Simulation summary

## ZrN (space group Fm-3m, No. 225), free-standing 2.98 nm thick (100) film, 13-layer slab
RPBE on rescaled r2SCAN geometries results
remark: this method missed its lab check on elements' work functions
work function: 2.13 eV

## adlayer of cod on Al/Cu-terminated θ-CuAl2(101), 1.88 nm² cell, cod: 1,5-cyclooctadiene
rev-vdW-DF2 results
work function (3.2 per nm²): 3.94 eV
mean Bader charge per adsorbate (3.2 per nm²): -0.75 e

## MoP (space group P-6m2), free-standing 1.11 nm thick (0001) film, 7 atomic layers, both faces Mo-terminated, with 5.5 Cl atoms/nm² adsorbed in an ordered layer on the top face
DFT-r2SCAN results
remark: this method missed its lab check on elements' work functions
work function (mean of the top and bottom faces): 4.30 eV

## S-covered CoSi2(111), Si-Co-Si trilayer terminated (16.4 S per nm², starting from the bare surface), A = 1.10 nm² per surface cell
rev-vdW-DF2//r2SCAN+rVV10 results
remark: a rebuilt layer, which a real surface needn't reach
work function: 5.38 eV
change in work function from the unmodified surface: 0.08 eV

## F-covered Cu(100) at a coverage of 15.8 F atoms/nm², starting from the clean surface, A = 1.01 nm² per surface cell
r2SCAN+rVV10 results
remark: a rebuilt layer, which a real surface needn't reach; this method missed its lab check on level shifts
work function: 6.48 eV
change in work function from the unmodified surface: 1.88 eV

## Ti (space group P63/mmc), free-standing 0.93 nm thick (0001) film, 4 atomic layers
PBEsol on rescaled r2SCAN geometries results
remark: this method missed its lab check on elements' work functions; the relaxation wasn't fully converged
work function: 4.41 eV

## Re (space group P6_3/mmc, No. 194), free-standing 0.77 nm diameter [10-10] nanowire, 15 atoms per unit cell
PBEsol on rescaled r2SCAN geometries results
remark: this method missed its lab check on elements' work functions
work function: 4.31 eV

## OsAl (space group Pm-3m, No. 221), free-standing 4.03 nm thick (110) film, 19-layer slab
RPBE on rescaled r2SCAN geometries results
remark: this method missed its lab check on elements' work functions
work function: 4.73 eV

## Os2Al3 (space group I4/mmm), free-standing 0.71 nm thick (001) film, 5 atomic layers, both faces Al-terminated and cut 1.26 Å above the next Os layer
DFT-r2SCAN results
remark: this method missed its lab check on elements' work functions
work function: 3.35 eV

## Pt2Si (space group I4/mmm, No. 139), free-standing 0.63 nm diameter [001] nanowire, 12 atoms per unit cell, composition Pt8Si4
DFT-r2SCAN results
remark: this method missed its lab check on elements' work functions
work function: 5.03 eV

## initially bare Ir(100), after adsorbing 3.4 Br per nm², 1.18 nm² cell
rev-vdW-DF2//r2SCAN+rVV10 results
remark: r2SCAN+rVV10 missed its lab check on level shifts
work function: 5.11 eV
change in work function from the unmodified surface: -0.69 eV

## C2H5 adsorbates on η2-CuAl(001) with Al/Cu termination, b < c < a axis convention, lateral cell area: 1.23 nm²
rev-vdW-DF2 results
work function (0.8 per nm²): 4.14 eV
mean Bader charge per adsorbate (0.8 per nm²): -0.72 e
work function (2.4 per nm²): 4.31 eV
mean Bader charge per adsorbate (2.4 per nm²): -0.71 e
work function (3.2 per nm²): 4.39 eV
mean Bader charge per adsorbate (3.2 per nm²): -0.70 e

## initially bare Ta(110), after adsorbing 9.8 O per nm², 0.92 nm² cell
RPBE//r2SCAN+rVV10 results
remark: r2SCAN+rVV10 missed its lab check on level shifts
work function: 4.47 eV
change in work function from the unmodified surface: -0.17 eV

## NbSi2 (space group P6_222, No. 180), free-standing 1.13 nm thick (10-11) film, 29-atomic-layer slab with two Si-terminated surfaces, each cleaved 0.67 Å above the underlying Si layer
DFT-r2SCAN results
remark: this method missed its lab check on elements' work functions; partly reconstructed from the ideal cut
work function: 5.01 eV

## NbAs (space group I4_1md, No. 109), free-standing 1.13 nm thick (112) film, 10 atomic planes, different top and bottom terminations (top: Nb), ordered array of 3.2 N adatoms per nm² on the upper surface
PBEsol on rescaled r2SCAN geometries results
remark: this method missed its lab check on elements' work functions
work function (mean of the top and bottom faces): 4.73 eV

## NiAl (space group Pm-3m), free-standing 5.06 nm thick (110) film, 25 atomic layers
DFT-r2SCAN results
remark: this method missed its lab check on elements' work functions
work function: 4.87 eV

## RuAl (space group Pm-3m, No. 221), free-standing 4.01 nm thick (110) film, 19-layer slab
DFT-r2SCAN results
remark: this method missed its lab check on elements' work functions
work function: 4.78 eV

## F-covered Ag(100) at a coverage of 12.0 F atoms/nm², starting from the clean surface, A = 1.33 nm² per surface cell
r2SCAN+rVV10 results
remark: a rebuilt layer, which a real surface needn't reach; this method missed its lab check on level shifts
work function: 5.88 eV
change in work function from the unmodified surface: 1.61 eV

## Ru2Si (space group Pnma, No. 62), free-standing 0.2 nm thick (010) film, 1-atomic-layer slab
RPBE on rescaled r2SCAN geometries results
remark: this method missed its lab check on elements' work functions
work function: 4.87 eV

## Ta2Si (space group I4/mcm, No. 140), free-standing 0.85 nm diameter [001] nanowire, 18 atoms per unit cell, composition Ta12Si6
RPBE on rescaled r2SCAN geometries results
remark: this method missed its lab check on elements' work functions
work function: 3.77 eV

## OsSi (space group Pm-3m), free-standing 0.21 nm thick (110) film, 1 atomic layer
PBEsol on rescaled r2SCAN geometries results
remark: this method missed its lab check on elements' work functions
work function: 5.55 eV

## Ni2Al3 (space group P-3m1), free-standing 0.66 nm diameter [2-1-10] nanowire, 10 atoms per repeat, as Al6Ni4
PBEsol on rescaled r2SCAN geometries results
remark: this method missed its lab check on elements' work functions
work function: 4.27 eV

## H-covered Co(0001) at a coverage of 28.5 H atoms/nm², starting from the clean surface, A = 0.63 nm² per surface cell
RPBE//r2SCAN+rVV10 results
remark: a lower structure may exist; its electronic state is in doubt; r2SCAN+rVV10 missed its lab check on level shifts
work function: 4.74 eV
change in work function from the unmodified surface: -0.09 eV

## H-covered Mo(100) at a coverage of 20.2 H atoms/nm², starting from the clean surface, A = 0.79 nm² per surface cell
r2SCAN+rVV10 results
remark: r2SCAN+rVV10's magnetism here may be an artefact; this method missed its lab check on level shifts
work function: 5.38 eV
change in work function from the unmodified surface: 1.23 eV